Formula	Space group	Theory	Result
YSnS	P4/nmm, no. 129	r2SCAN	maximum ρλ over the transport axes 68.6 ×10⁻¹⁶ Ω m²
Sr4ZnRe2O12	R-3m, no. 166	GW (G0W0@r2SCAN)	calculated smallest direct gap 3.72 eV; QP renormalization factor Z_VBM 0.73; QP weight at the CBM 0.78; bandgap calculated with spin–orbit coupling (SOC) 3.65 eV; calculated smallest same-k valence-to-conduction gap with SOC 3.65 eV
Ir6CuGa5	Cmmm, no. 65	r2SCAN	mean imaginary dielectric constant ε₂ due to interband transitions at wavelengths of 800 to 2500 nm 20
Fe2InSnO6	P1, no. 1	r2SCAN+U	electron m* at 18° relative to [101] 0.32 m_0; electron mass transverse to that direction 0.34 m_0
UCI	C2/m, no. 12	r2SCAN+rVV10	uranium 6d occupation number per atom 2.4; uranium 5f occupation number per atom 2.9; uranium 5f band centre (filled states only, Fermi level at zero) -0.80 eV; carbon 2p occupation number per atom 2.9; iodine 5p occupation number per atom 5.1; iodine 5p band centre (filled states only, Fermi level at zero) -3.73 eV
MoCo2B4	Immm, no. 71	r2SCAN	volume-normalised absorption cross-section of a small spherical particle in water over 400–700 nm 13 μm²/μm³; volume-normalised absorption cross-section of a small spherical particle in water over 700–1350 nm 3.8 μm²/μm³
La2Pd3AuZn4	P-4m2, no. 115	r2SCAN	unscreened intraband plasma energy 4.71 eV; smallest principal Drude plasma energy ħω_p 3.85 eV; energy of the lowest plasmon mode 10.75 eV; plasmonic quality factor −ε_1/ε_2 at 633 nm 0.40; fraction of incident sunlight absorbed by an opaque specimen 33 %; T_vis of a 10 nm film 31 %
MgPd5Cu2	I4/mmm, no. 139	r2SCAN	avg. Bader charge (Mg) 1.61 e; avg. Bader charge (Pd) -0.38 e; avg. Bader charge (Cu) 0.14 e
Ra2MgB6O12	R-3, no. 148	r2SCAN	electron density-of-states effective mass 0.47 m_0; effective density of states at the conduction band edge at 300 K 8e+18 cm^-3; E_CB2 − E_CB1 1.32 eV; hole effective mass 3.6 m_0; hole DOS effective mass 10 m_0; effective density of states in the valence band at 300 K 8.5e+20 cm^-3
BaLa4Ag5	P4/mmm, no. 123	r2SCAN	atomic volume 28.9 A^3/atom
C16H12N2O6Zn	P-1, no. 2	r2SCAN+rVV10	G 5.3 GPa; Young's modulus 14.5 GPa; Poisson ratio (ν) 0.39; ρ 1.74 g cm⁻³; bulk modulus 19.5 GPa; universal anisotropic index 3.6
Pd8Ga2Al	Immm, no. 71	r2SCAN	unscreened intraband plasma energy 4.76 eV; smallest principal Drude plasma energy ħω_p 4.28 eV; plasmonic quality factor −ε_1/ε_2 at 633 nm 0.27; fraction of incident sunlight absorbed by an opaque specimen 35 %; T_vis of a 10 nm film 22 %; hyperbolic spectral bandwidth Δ(ħω) 0.00 eV